Q: What does DFT-PBE give for the (11-20) surface of AlBN2 (P3m1) (5.7 Å film)?
A: The E_vac − E_CBM is 2.89 eV.

Q: What does DFT-PBE give for the ordered Si0.25Ge0.75(11-20) surface (P3m1, No. 156) (4.0 Å film, hydrogen-capped)?
A: The E_vac − E_CBM is 2.86 eV.

Task: estimate the r2SCAN+D3(BJ) result for a 2D slab of ordered GaTe0.5Se0.5 (P3m1, No. 156) (2 layers) (remark: doubtful).
Answer: E_vac − E_CBM 4.39 eV

Q: What does revPBE+D3(BJ) give for a 2D slab of Janus SnSSe (3 layers) (remark: doubtful)?
A: The E_vac − E_CBM is 4.89 eV.

Task: estimate the PBE0@PBE result for the (001) surface of rutile GeO2 (P42/mnm) (5.8 Å film).
Answer: E_vac − E_CBM 5.17 eV

Task: estimate the DFT-PBEsol result for the SnGeSi(100) surface (Imm2, No. 44) (6.2 Å film, hydrogen-capped).
Answer: E_vac − E_CBM 3.64 eV

Q: What does optB88-vdW give for the orthorhombic cesium lead bromide(010) surface (9.1 Å film)?
A: The E_vac − E_CBM is 2.61 eV.

Q: What does HSE06@PBE give for a (11-20) film of GaAlAs2 (about 8 Å thick ({110} on the underlying cubic axes), with P for the outermost As)?
A: The E_vac − E_CBM is 3.96 eV.

Task: estimate the LAK result for the (010) surface of NbVO5 (Cm) (9.3 Å film).
Answer: E_vac − E_CBM 4.94 eV

Q: What does DFT-PBE give for a 2D slab of phosphorus (under +0.8% of biaxial strain in its plane)?
A: The E_vac − E_CBM is 4.09 eV.

Q: What does HSE06@PBE give for the (010) surface of InAl2Sb3 (Imm2) (13.5 Å film)?
A: The E_vac − E_CBM is 3.81 eV.

Q: What does SCAN give for the ScAlSb2(11-20) surface (R3m, No. 160) (8.9 Å film) (remark: doubtful: the cells may differ in a second way, such as a distortion that only some of them made, so their differences needn't come from the stated change)?
A: The E_vac − E_CBM is 4.76 eV.